First-principles data

## Sn4InTe5 (space group R-3m)
r²SCAN results
bulk modulus B: 43 GPa

## Sr4N2IBr (space group R-3m)
r2SCAN+rVV10 results
bulk modulus B: 50 GPa

## orthorhombic beryllium silicon nitride
r²SCAN results
bulk modulus B: 236 GPa

## Mg3K4H10 (space group I4/mmm)
r2SCAN+rVV10 results
bulk modulus B: 32 GPa

## Sn3Hf5 (space group P63/mcm)
r²SCAN results
bulk modulus B: 122 GPa

## BaY2F8 (BYF) (space group I222)
r²SCAN results
bulk modulus B: 97 GPa

## InCu3O6 (space group Cmmm)
r2SCAN+U results
bulk modulus B: 187 GPa

## MnZnO3 (space group R-3)
r2SCAN+U results
bulk modulus B: 192 GPa

## ScSe5 (space group Cmcm)
r²SCAN results
bulk modulus B: 21 GPa

## InSbS2 (space group R-3m)
r2SCAN+rVV10 results
bulk modulus B: 67 GPa

## RbSbTe2 (space group R-3m)
r2SCAN+rVV10 results
bulk modulus B: 30 GPa

## Ag8Se (space group I4/mmm)
r²SCAN results
bulk modulus B: 95 GPa

## Ag4LiF5 (space group I4)
r2SCAN+rVV10 results
bulk modulus B: 73 GPa

## TcYI (space group R-3m)
r²SCAN results
bulk modulus B: 30 GPa

## S4N2 (space group P42nm)
r²SCAN results
bulk modulus B: 8 GPa

## Bi4In3Tl (space group P-43m), nonmagnetic calculation
r2SCAN+rVV10 results
bulk modulus B: 32 GPa

## As2S5 (arsenic pentasulfide) (space group Fdd2)
r2SCAN+rVV10 results
bulk modulus B: 15 GPa

## Ni3B (trinickel boride) (space group Pnma)
r²SCAN results
bulk modulus B: 251 GPa

## CsCl-type ZnTb
GGA-PBEsol results
bulk modulus B: 66 GPa

## Ru2LaSi (space group Cmcm)
r²SCAN results
bulk modulus B: 142 GPa

## Cu3BaO4 (space group Cmmm)
r²SCAN results
bulk modulus B: 88 GPa

## Pb5ZrTi4O15 (PZT 20/80) (space group P4)
r2SCAN+rVV10 results
bulk modulus B: 106 GPa

## GaTi5Sb2 (space group I4/mcm)
r²SCAN results
bulk modulus B: 128 GPa

## UNiBa2O6 (space group Fm-3m)
r2SCAN+U results
bulk modulus B: 125 GPa